Zr4AlInN2 (P-6m2)
functional: DFT-LDA
N(E) within ~0.2 eV of EF: 0.368 states/eV per atom

AgCu4 (C2/m), (100) biaxial strain, ε = +1%
functional: DFT (PBEsol)
calculated band-gap energy: 0.00 eV

Na2H6SeSO10 (P1)
functional: PBE0@PBE
calculated minimum vertical band gap: 6.889 eV

Ge13Si (R3m)
functional: r2SCAN meta-GGA
a: 4.000 angstrom
c: 68.53 angstrom
density ρ: 5.101 g/cm^3
mean distance to the closest neighbouring atom: 2.443 angstrom
distance from silicon to the closest atom in its first coordination shell: 2.402 angstrom
maximum distance from Si to its first-shell neighbors: 2.434 angstrom

Ho2Ni14Sn3 (R-3m)
functional: DFT (PBE)
V/N: 14.2 Å³ per atom

Al2InGaO6 (R3)
functional: LAK
V/N: 10.0 Å³ per atom

Ti2ZrMoSi4 (Pm), -2% [001] uniaxial strain
functional: PET-OMAD-S (machine-learned potential)
ΔE vs. the undeformed cell: 3.119 meV atom⁻¹
axial stress under uniaxial loading (tensile positive): -3.307 GPa

chalcopyrite-type NaPN2, (001) biaxial strain, ε = -1.6%
functional: DFT (PBE)
ΔE vs. the undeformed cell: 3.599 meV atom⁻¹
half-trace of the in-plane stress tensor (compression negative): -3.347 GPa

K2WO4 (C2/m)
functional: r2SCAN meta-GGA
lowest optical phonon frequency at Γ (imaginary shown as negative): 36.56 cm-1

AgMgAuSn (F-43m)
functional: SCAN
N(E) within ~0.2 eV of EF: 0.260 states/eV per atom
mean Fermi velocity ⟨vF⟩: 9.168 10⁵ m/s

ordered Sn0.25Si0.75O2 (C2), (001) biaxial strain, ε = -2.4%
functional: rigid-ion Morse (force field)
ΔE vs. the undeformed cell: 1.956 meV atom⁻¹
half-trace of the in-plane stress tensor (compression negative): -0.957 GPa

MnFeAlAs (P21), +1% uniaxial strain along [100]
functional: WC
N(E) within ~0.2 eV of EF: 0.589 states/eV per atom
spin polarization around the Fermi energy: -58.98 %
largest local magnetic moment (spin contribution): 2.041 μB